Calculated properties

vdW-DF2 predicts that half-Heusler HfRuSb has a V/N of 22.6 Å^3/atom. HISS gives Cd5STe2Se2 [P1] a V/N of 30.1 Å^3/atom. optB86b-vdW predicts that CNbTa [P31m] has a V/N of 14.0 Å^3/atom. r2SCAN-L predicts that Al4As3N [Amm2] (biaxial ε_∥ = +1%, (010) plane) has a V/N of 19.4 Å^3/atom. r2SCAN+rVV10 gives AlGaPN [I-4m2] a V/N of 12.8 Å^3/atom. PBEsol gives Al4MoPt2Ta [Pmmm] a V/N of 15.1 Å^3/atom. optB88-vdW gives AuIn [P4/nmm] a V/N of 23.9 Å^3/atom. PET-MAD-S 1.6 (machine-learned potential) gives CNbSnV [P-3m1] a V/N of 14.7 Å^3/atom. GAM predicts that MgSc2Se4 [I-42m] has a V/N of 31.3 Å^3/atom. PET-OMat-S (machine-learned potential) gives Ge4SSeTe2 [R3m] (biaxial ε_∥ = -0.5%, (0001) plane) a V/N of 25.3 Å^3/atom. PBEsol gives BaGaPt [P-6m2] a V/N of 25.7 Å^3/atom. GAM predicts that Lu2O7TaY [Cmcm] has a V/N of 13.3 Å^3/atom.